EAM (force field) predicts that WFe (Cmmm) (-3.6% biaxial strain in the (001) plane) has an elastic strain energy of 62.50 meV per atom and a half-trace of the in-plane stress tensor (compression negative) of -20.98 GPa.
DFT-PBE gives a sheet of C (+2.4% uniaxial strain in its plane, at right angles to a shortest lattice vector) an elastic strain energy of 14.27 meV per atom and a uniaxial stress (tension positive) of 7.817 N/m.
PBEsol+D3(BJ) predicts that F5P (P6_3/mmc) (+6.75% shear strain between [1-100] and [0001]) has an elastic strain energy of 0.629 meV per atom and a τ of 0.248 GPa.
DFT-r2SCAN gives As2In6NPSb2 (Cm) (+1.2% shear strain between [100] and [010]) an elastic strain energy of 0.437 meV per atom and a τ of 0.423 GPa.
PET-OMat-S (machine-learned potential) predicts that Al3Ni5 (Cmmm) (-3% biaxial strain in the (001) plane) has an elastic strain energy of 19.55 meV per atom and a half-trace of the in-plane stress tensor (compression negative) of -9.462 GPa.
DFT-PBEsol gives ordered In0.5Ga0.5N (P3m1) (-1.5% uniaxial strain along [11-20], other dimensions held) an elastic strain energy of 2.516 meV per atom and a uniaxial stress (+ tensile, − compressive) of -3.864 GPa.
DFT-PBE gives ordered Sn0.25Si0.75 (P-4m2) (+3% biaxial strain in the (001) plane) an elastic strain energy of 15.81 meV per atom and a half-trace of the in-plane stress tensor (compression negative) of 3.418 GPa.
AM05 predicts that 2H delafossite CuGaO2 (+1.6% biaxial strain in the (0001) plane, other dimensions held) has an elastic strain energy of 5.409 meV per atom and a half-trace of the in-plane stress tensor (compression negative) of 4.633 GPa.
PET-OMat-S+D3(BJ) (machine-learned potential) predicts that BaCaO6Zr2 (Imm2) (+3% shear strain between [001] and [010]) has an elastic strain energy of 3.204 meV per atom and a τ of 2.429 GPa.
DFT-PBEsol gives AlInO3 (R32) (+1.5% uniaxial strain along [1-100]) an elastic strain energy of 1.744 meV per atom and a uniaxial stress (+ tensile, − compressive) of 3.698 GPa.
MACE-MPA-0 (machine-learned potential) predicts that As3BiNi4 (Pmm2) (-0.5% uniaxial strain along [100]) has an elastic strain energy of 0.151 meV per atom and a uniaxial stress (+ tensile, − compressive) of -0.598 GPa.
DFT-r2SCAN predicts that AlBN2 (P-4m2) (+2% biaxial strain in the (100) plane, other dimensions held) has an elastic strain energy of 13.80 meV per atom and a half-trace of the in-plane stress tensor (compression negative) of 13.37 GPa.
rigid-ion Morse (force field) predicts that OZn (F-43m) (+3% biaxial strain in the (111) plane) has an elastic strain energy of 16.14 meV per atom and a half-trace of the in-plane stress tensor (compression negative) of 7.197 GPa.
PBE+D3(BJ) gives PtS4Sn (C2/m) (-1.5% biaxial strain in the (001) plane) an elastic strain energy of 3.579 meV per atom and a half-trace of the in-plane stress tensor (compression negative) of -1.856 GPa.
DFT-PBE gives PdSn4 (Ccce) (-2.25% biaxial strain in the (100) plane, other dimensions held) an elastic strain energy of 10.80 meV per atom and a half-trace of the in-plane stress tensor (compression negative) of -3.282 GPa.
PET-OMat-S (machine-learned potential) gives AgAl4Cu2Ni (Pmmm) (+3% biaxial strain in the (001) plane) an elastic strain energy of 3.711 meV per atom and a half-trace of the in-plane stress tensor (compression negative) of 1.313 GPa.